Computed values

Q: What does ωB97X-D3(BJ) give for the transition state of the gas-phase ligand metathesis of WH(O)₂Cl with SiH₄ yielding WH₂(O)₂ and SiH₃Cl (on the singlet potential energy surface)?
A: The magnitude of ν<sub>imag</sub> is 332 cm-1, the bond length d_W–Si of the additional bond between the two reacting species is 3.11 Å, the Mayer bond order (MBO) of the additional W–Si bond linking the reactants is 0.19 and the net Hirshfeld charge on the first reactant moiety is -0.09 e.

Task: estimate the ωB97X-D3(BJ) result for the first-order saddle point along the gas-phase oxidative-addition pathway from RhCl(CO) + HF to RhHClF(CO) (on the singlet surface).
Answer: magnitude of ν<sub>imag</sub> 1068 cm-1 and net Hirshfeld charge on the first reactant moiety 0.19 e

Task: estimate the ωB97X-D3(BJ) result for the gas-phase ligand-exchange TS for CrO<sub>2</sub>Cl<sub>2</sub> + SiH(CH<sub>3</sub>)<sub>3</sub> → CrH(O)<sub>2</sub>Cl + SiCl(CH<sub>3</sub>)<sub>3</sub> (on the singlet surface).
Answer: magnitude of ν<sub>imag</sub> 170 cm-1, bond length d_Cr–Si of the additional bond between the two reacting species 3.00 Å, Mayer bond order (MBO) of the additional Cr–Si bond linking the reactants 0.19 and net Hirshfeld charge on the first reactant moiety -0.23 e

Q: What does ωB97X-D3(BJ) give for the transition state of the gas-phase oxidative addition Rh(Me-amd)(CO)2 + HF → RhH(Me-amd)F(CO)2 (singlet path; Me-amd: N,N'-dimethylacetamidinate)?
A: The magnitude of ν<sub>imag</sub> is 981 cm-1 and the net Hirshfeld charge on the first reactant moiety is 0.34 e.

Task: estimate the ωB97X-D3(BJ) result for the transition state of the gas-phase ligand exchange SiHCl3 + Ga(CH3)3 → SiHCl2CH3 + Ga(CH3)2Cl (singlet path).
Answer: magnitude of ν<sub>imag</sub> 102 cm-1 and net Hirshfeld charge on the first reactant moiety -0.17 e

Task: estimate the ωB97X-D3(BJ) result for the saddle point for the gas-phase InCl<sub>3</sub> + Si<sub>2</sub>Cl<sub>6</sub> → In(SiCl<sub>3</sub>)Cl<sub>2</sub> + SiCl<sub>4</sub> silylation reaction (on the singlet surface).
Answer: magnitude of ν<sub>imag</sub> 135 cm-1, bond length d_In–Cl of the additional bond between the two reacting species 2.54 Å, Mayer bond order (MBO) of the additional In–Cl bond linking the reactants 0.42 and net Hirshfeld charge on the first reactant moiety 0.04 e